{"formula": "rhombohedral Nb3AlO6", "sg": "No. 148", "xc": "DFT-r2SCAN", "magnetic moment per atom [μB/atom]": 0.00}
{"formula": "cubic AlP", "xc": "r²SCAN, harmonic", "r2SCAN wavenumber of the lowest Γ-point optical phonon (negative when imaginary) [1/cm]": 439, "highest q = 0 phonon frequency from the analytic part of the r2SCAN dynamical matrix [1/cm]": 439, "DFT (r2SCAN) frequency of the lowest-lying period-doubling lattice mode (imaginary taken as negative) [1/cm]": 114, "wavenumber of the largest imaginary mode at the r²SCAN level (written as negative, 0 if absent) [1/cm]": 0, "ω_max (r2SCAN) [1/cm]": 500, "first moment of the normalized r2SCAN phonon density of states [1/cm]": 308, "measured": "zone-centre TO phonon = 54.6 meV, or 440 cm⁻¹ (300 K)"}
{"formula": "trigonal AlSiSe3", "sg": "No. 162", "xc": "DFT-HSE06", "theoretical minimum vertical gap between the valence and conduction bands [eV]": 2.98}
{"formula": "triclinic WNi2O6", "sg": "No. 2", "xc": "r²SCAN+U", "magnetic moment per atom [μB/atom]": 0.22}
{"formula": "rhombohedral MoGa3O6", "sg": "No. 148", "xc": "r²SCAN+U", "density [g cm⁻³]": 6.52, "formation energy ΔE_cp relative to the most competing phases [meV per atom]": 23}
{"formula": "cubic VTi3N4", "sg": "No. 221", "xc": "DFT-r2SCAN", "highest magnetic moment on any atom [Bohr magnetons]": 1.53, "μ_0M_s [T]": 0.00, "magnitude of the spin polarisation of the Fermi-level density of states [%]": 0.00, "min(E_non-FM) − E_FM [meV per magnetic atom]": -223}
{"formula": "monoclinic InCoTeO5", "sg": "No. 14", "xc": "r²SCAN+U+rVV10", "volume per atom [Å³/atom]": 12.0}
{"formula": "orthorhombic MnLaBaF7", "sg": "No. 33", "xc": "r²SCAN+U", "theoretical bandgap [eV]": 4.85}
{"formula": "monoclinic TiGaO3", "sg": "No. 14", "xc": "r²SCAN+U", "density [g cm⁻³]": 4.47, "formation energy ΔE_cp relative to the most competing phases [meV per atom]": 22}
{"formula": "monoclinic SnGaAgO2", "sg": "No. 12", "xc": "r²SCAN+rVV10", "density [g cm⁻³]": 6.98, "formation energy ΔE_cp relative to the most competing phases [meV per atom]": 150, "energy of cohesion [eV atom⁻¹]": 4.29, "density of states at the Fermi level [per eV per atom]": 0.14}
{"formula": "monoclinic Zn2CoSi", "sg": "No. 4", "xc": "DFT-r2SCAN", "density [g cm⁻³]": 7.12, "energy of cohesion [eV atom⁻¹]": 3.19, "density of states at the Fermi level [per eV per atom]": 0.256}
{"formula": "tetragonal MnAgCs2Cl6", "sg": "No. 139", "xc": "DFT-HSE06", "theoretical minimum vertical gap between the valence and conduction bands [eV]": 1.41, "density [g cm⁻³]": 3.64, "formation energy ΔE_cp relative to the most competing phases [meV per atom]": 0}
{"formula": "cubic Ni3Mn2Si3", "sg": "No. 229", "xc": "DFT-r2SCAN", "volume per atom [Å³/atom]": 11.8}
{"formula": "tetragonal Fe3Mn4", "sg": "No. 139", "xc": "DFT-r2SCAN", "volume per atom [Å³/atom]": 12.9}
{"formula": "(11-20) rhombohedral IrCo3Zn2S8 surface", "sg": "No. 166", "case": "ISPIN = 1", "xc": "DFT-r2SCAN", "remark": "may be polar", "E_surf [J m⁻²]": 1.11}
{"formula": "triclinic SiP2N4S", "sg": "No. 2", "xc": "DFT-r2SCAN", "theoretical bandgap [eV]": 3.38}
{"formula": "Cd2BiBr", "sg": "Pna21", "xc": "DFT-HSE06", "theoretical minimum vertical gap between the valence and conduction bands [eV]": 0.73}
{"formula": "cinnabar-type HgSe", "sg": "No. 154", "xc": "r²SCAN+rVV10", "bulk modulus K [GPa]": 25, "measured": "HgSe (zincblende, F-43m): bulk modulus = 50 GPa"}
{"formula": "orthorhombic CoNiCa2N2", "sg": "No. 47", "xc": "DFT-PBEsol", "rigidity modulus [GPa]": 61, "modulus of elasticity in tension [GPa]": 156}
{"formula": "rhombohedral Sc2Mn2Se5", "sg": "No. 160", "xc": "r²SCAN+rVV10", "density [g cm⁻³]": 4.74, "formation energy ΔE_cp relative to the most competing phases [meV per atom]": 19, "energy of cohesion [eV atom⁻¹]": 4.70}
{"formula": "(230) orthorhombic Ti2P surface", "sg": "No. 58", "xc": "DFT-r2SCAN", "E_surf [J m⁻²]": 2.29}
{"formula": "TaNb3C4", "sg": "R-3m", "xc": "DFT-r2SCAN", "E_f [eV atom⁻¹]": -0.65}
{"formula": "tetragonal Ni4Nb4TaP4", "sg": "No. 87", "xc": "DFT-r2SCAN", "density [g cm⁻³]": 8.76, "formation energy ΔE_cp relative to the most competing phases [meV per atom]": -9, "energy of cohesion [eV atom⁻¹]": 5.98, "density of states at the Fermi level [per eV per atom]": 0.40}
{"formula": "monoclinic Cr2GeO5", "sg": "No. 15", "xc": "DFT-r2SCAN", "magnetic moment per atom [μB/atom]": 0.00}